Calculated properties

We ran r2SCAN+rVV10 on Rb$_{5}$NpS$_{6}$ (C2/m) and found that its closest Np–S contact distance is 2.50 Å and its closest Rb–S contact distance is 3.20 Å.